DFT results

- Bi_ad on free-standing ML 2H-WS<sub>2</sub>: HSE06 (remark: such values missed their lab check) (+1/0) thermodynamic transition level above the valence band edge 0.56 eV, (+1/0) thermodynamic transition level below the conduction band edge 1.80 eV, (+1/0) transition level referenced to vacuum -5.56 eV
- clean Cu(111) compared with amorphous SiO<sub>2</sub> with an OH density of 4.1 nm⁻², initial uptake of Mo(CO)6 with no inhibitor, under 10 Pa of precursor: transition-state theory on optB88-vdW//r2SCAN+rVV10 (no better than guessing on published processes) (remark: r2SCAN+rVV10 missed its lab check on sticking probabilities; first steps on ideal surfaces, not a film's selectivity; one patch of a glass that a learned potential made; the limits are for a further step that takes 1 s or no time; the slab has a lower form; this approach missed its lab check on selectivity; uptake on Cu(111) may be too high) lower limit of log_10[R<sub>uptake</sub>(Cu(111))/R<sub>uptake</sub>(SiO<sub>2</sub>)] at 150 °C 3.1, lower limit of log_10[R<sub>uptake</sub>(Cu(111))/R<sub>uptake</sub>(SiO<sub>2</sub>)] at 250 °C 0.1, lower limit of log_10[R<sub>uptake</sub>(Cu(111))/R<sub>uptake</sub>(SiO<sub>2</sub>)] at 350 °C -2.0, upper limit of the log10 uptake-rate ratio Cu(111)/SiO<sub>2</sub> at 150 °C 7.1, upper limit of the log10 uptake-rate ratio Cu(111)/SiO<sub>2</sub> at 250 °C 6.6, upper limit of the log10 uptake-rate ratio Cu(111)/SiO<sub>2</sub> at 350 °C 6.2
- non-crystalline Ga<sub>2</sub>O<sub>3</sub>, Ga atom (bonded to 5 O; 2.33 Å from the defect) at interstitial H (charge -1; as a hydroxyl; nearest metals Ga at 2.3 Å, Ga at 2.5 Å, Ga at 2.6 Å, Ga at 2.9 Å and Ga at 3.2 Å): r2SCAN (remark: not checked against measurements; a learned potential made the glass; metals trap two of the electrons, and in HSE06 such forms are almost never as stable as charge +1; includes a lasting rearrangement of the glass; without the cell's charged background, about 0.2 eV higher per unit of positive charge; with the core hole its sign may differ) Ga 1s binding energy shift in the initial-state approximation, relative to the Ga mean in the pristine film -0.12 eV, defect-induced initial-state shift in the Ga 1s binding energy of the same atom -0.23 eV
- baddeleyite (ZrO<sub>2</sub>), S<sub>O</sub>, O sublattice position coordinated by 3 Zr atoms, mean separation 2.09 Å, total spin magnetization 1 μB (charge state +3), 0 μB (charge state +2), metastable state of the +2 defect: r2SCAN (remark: it has rearranged away from the named sites; one charge is never the lowest (negative U); such barriers missed their lab check, and real ones can be far lower) classical electron capture barrier at charge +3 from the configuration coordinate diagram 1.74 eV, Marcus activation energy for electron capture by the defect in charge state +3 2.09 eV
- amorphous indium gallium zinc oxide with an atomic ratio of In:Ga:Zn = 2:2:1, O atom (bonded to 1 Ga and 2 Zn; 1.62 Å from the defect) at interstitial H (charge -1; as a hydroxyl; nearest metals Ga at 2.4 Å, Zn at 2.6 Å, Zn at 2.6 Å, In at 2.8 Å and Ga at 2.9 Å): r2SCAN (remark: such values missed their lab check; a learned potential made the glass; it may ionize in a larger cell; metals trap two of the electrons, and in HSE06 such forms are almost never as stable as charge +1) ¹⁷O quadrupole coupling constant (C_Q) -3.66 MHz, EFG asymmetry parameter η 0.50
- elementary step *H<sub>2</sub>O + *O → 2 *OH on the Si-terminated (10-12) surface of NbSi<sub>2</sub>: harmonic transition-state theory on RPBE//rev-vdW-DF2 common logarithm of the rate constant of the back reaction in s⁻¹ per site, at 300 °C and unit coverages 6.5
- the aqueous cleavage of the Ge-Ge bond of GeH(GeH3)(SiH3)-GeH3 (a cluster model of SiGe) by water, 3 further explicit waters, in pure water, direct path with no adduct: ωB97M-V/SMD//B3LYP-D4 (remark: this method missed its lab check) complexation free energy at 25 °C (reactant complex minus separated reactants) 19.1 kJ/mol, Gibbs energy of the first transition state relative to the separated reactants (2 Ge-O bonds form and Ge-Ge breaks, 25 °C) 174.7 kJ/mol, Gibbs free energy change from the separated reactants to the bond-cleaved intermediate bearing a new group on the central atom at 25 °C 166.6 kJ/mol, Gibbs free energy change from the separated reactants to the product complex at 25 °C 44.2 kJ/mol
- a 5-atom Mo cluster on θ-TaN(0001), with a full layer of NH in the places of the next N, lowest flat-lying form: PBEsol (remark: an idealized termination) shortest intracluster Mo–Mo distance 2.15 Å, min. distance to a surface nitrogen atom 2.08 Å, cluster charge by Bader (QTAIM) partitioning 1.97 e, m<sub>s</sub> of the cluster (Hirshfeld, net) 1.3 μB, E<sub>adh</sub>, frozen free-cluster reference (positive = bound) 4.48 eV